Computed values

* TaHf2S2Se4 [Cm, No. 8]: rVV10 lowest zone-centre optic mode frequency (negative when imaginary) 58.05 cm-1
* V2Os [P-3m1, No. 164]: SevenNet-l3i5 (machine-learned potential) lowest zone-centre optic mode frequency (negative when imaginary) 56.81 cm-1
* SrNiGa3 [I4mm, No. 107]: PET-OMat-S (machine-learned potential) lowest zone-centre optic mode frequency (negative when imaginary) 81.09 cm-1
* LaLuAl2O6 [R32, No. 155]: GGA-PBEsol lowest zone-centre optic mode frequency (negative when imaginary) -114.1 cm-1, mean electronic dielectric constant ε∞ 4.496, long-wavelength refractive index n∞ averaged over polarisation directions 2.120, birefringence (ne − no) -0.033